1. wurtzite ZnSe, Zn-site W (W_Zn), 1 in every 18 substituted: HSE06 (remark: doubtful: it includes the strain energy of another functional's geometry) substitution energy 5.09 eV
2. Al2Ti5N3 (R-3m), Ti-site Zr (Zr_Ti) (site 2 of 3), 1 in every 20 substituted: r2SCAN DOS near E_F (about ±0.4 eV) 0.437 states/eV per atom
3. (0 1 0)-oriented Ag4SiSe4 surface (Cm), t_film = 8.8 Å: HISS electron affinity 5.18 eV
4. (1 1 0)-oriented TlBeCl3 surface (C2/m), t_film = 13.6 Å: HSE06 surface energy 0.08 J m-2
5. Ra2TeF2 (I4/mmm), Te-site As (As_Te), 1 in every 5 substituted: BEEF-vdW (remark: doubtful: the cell's symmetry or starting geometry may have kept it from a lower structure) substitution energy 2.47 eV
6. Al9Ga15Se12PS11 (P31m): HSE06+D3(BJ) theoretical largest energy gap near the Fermi level 0.790 eV, theoretical energy separation between the highest filled and lowest empty states 0.097 eV, maximum spin magnetic moment on a single atom 0.235 Bohr magnetons
7. Ga3CuPd4Sr2 (P-4m2), Pd-site Zn (Zn_Pd) (site 1 of 3), Zn doping level: 25%: r2SCAN lattice parameter a 4.395 Å, c-axis length 10.22 Å, doped-site bond distance d_avg, averaged over the 4 nearest neighbours 2.550 Å, relative change in volume per atom 0.977 %
8. Sn3Rh4As (Pm), Rh-site Pd (Pd_Rh) (next to 1 As, 2 Rh and 5 Sn), 1 in every 16 substituted: PET-OMat-S (machine-learned potential) substitution energy -0.14 eV